Simulation summary

[r2SCAN+rVV10] CsRb2HTe (space group P4/mmm, no. 123): electron density-of-states effective mass = 0.69 mₑ, effective density of states in the conduction band at room temperature = 1.4e+19 cm^-3, spacing of the two lowest CBs = 0.00 eV, mh = 1.2 mₑ, mdh* = 2.1 mₑ, effective density of states for holes at room temperature = 7.4e+19 cm^-3
[DFT-r2SCAN] CaBiO2I (space group Cmcm, no. 63): electron density-of-states effective mass = 1.1 mₑ, effective density of states in the conduction band at room temperature = 2.9e+19 cm^-3, spacing of the two lowest CBs = 0.50 eV, mh = 1.0 mₑ, mdh* = 5.7 mₑ, effective density of states for holes at room temperature = 3.4e+20 cm^-3
[DFT-r2SCAN] Cs4CdZnSn2 (space group C2/m, no. 12): electron density-of-states effective mass = 0.69 mₑ, effective density of states in the conduction band at room temperature = 1.4e+19 cm^-3, spacing of the two lowest CBs = 0.36 eV, mh = 1.3 mₑ, mdh* = 1.3 mₑ, effective density of states for holes at room temperature = 3.8e+19 cm^-3
[DFT-r2SCAN] AgCoSe2 (space group R3m): electron density-of-states effective mass = 1.2 mₑ, effective density of states in the conduction band at room temperature = 3.3e+19 cm^-3, spacing of the two lowest CBs = 1.41 eV, mh = 1.4 mₑ, mdh* = 2.3 mₑ, effective density of states for holes at room temperature = 8.5e+19 cm^-3